- intermediate in the aqueous cleavage of the In-P bond of In(OH)2(H2O)-PH2 (a cluster model of InP) by water, 3 further explicit waters, in pure water, hydrolysis; at this point: with the bond whole and no new group other than water on the metal: B3LYP-D4/C-PCM In-P bond distance (bond to the leaving group) 2.767 angstrom